First-principles data

Task: estimate the rev-vdW-DF2 result for OOH adsorbed on Ru(0001) with a precoverage of 2.9 PF3 nm⁻² (supercell area of 1.02 nm²) (remark: this method missed its lab check on clean surfaces; an adsorbed state may be short-lived; a bond is so stretched that an adsorbate may be little more than its pieces; includes a transfer of charge that depends on the cell, and is probably overstated).
Answer: change in adsorption energy from the clean surface (positive if weaker) -0.03 eV

Q: What does HSE06 ΔSCF give for a Hf atom (bonded to 6 O at 2.06 to 2.33 Å and 1 Si at 2.86 Å; 2.0 Å from the defect's centre; 0.9 Å into the monoclinic HfO2 from the interface) at an O vacancy (charge -1; spin moment 1 μB; 0.6 Å into the amorphous SiO2 from the interface) in a stack of m-HfO2(001)/a-SiO2 heterostructure (remark: atoms' shifts narrowly missed their lab check; one small model of the interface; the mean of any spin-split line; the frozen core made Hf's shifts 21% too large in test molecules)?
A: The core-level Hf 4f binding-energy shift (relative to the same atom without the defect) is -1.74 eV.

Q: What does DFT-HSE06 give for O_i near the a-ZrO2/a-Al2O3 interface (1.5 Å into the amorphous Al2O3 from interface 1, bonded to 1 Al + 3 Zr at charge +2, bonded to 3 Al + 1 Zr at charge -2, Fermi level at the VBM of amorphous ZrO2, against O2 molecules) (remark: one site in one model; not checked against measurements)?
A: The formation energy (charge 0) is 0.48 eV.

Q: What does optB88-vdW//rev-vdW-DF2 give for Rh(acac)(cod) adsorbed on Rh(211) precovered with 7.9 O per nm² (1.78 nm² cell, acac: acetylacetonate, cod: 1,5-cyclooctadiene) (remark: the same calculation in rev-vdW-DF2 missed its lab check on clean surfaces; the surface itself rearranges; the clean surface was searched harder than the layer; it binds differently on the clean surface)?
A: The change in adsorption energy from the clean surface (positive if weaker) is 1.45 eV.